First-principles data

Co substituting for Si at the (110) twin boundary in MnP-type NiSi (substituting on the most open Si site, one solute atom per 0.68 nm²) was studied in r²SCAN (remark: not checked against measurements), where its segregation energy from substitutional solution in the NiSi bulk (negative when the solute is bound) equals -0.02 eV.